formula	system	method	remark	ε(+1/0) − E$_{VBM}$, 4H-SiC [eV]
near-interfacial H_i defect in the SiO$_{2}$-on-4H-SiC(1$\bar{1}$00) structure	5.6 Å into the amorphous SiO2 from interface 2, bonded to 1 O at charge +1, bonded to 1 O at charge -1	HISS	one site in one model; a metastable level in HSE06; the H stays a proton, with its electrons on the stack's own atoms; the same calculation in HSE06 missed its lab check	3.23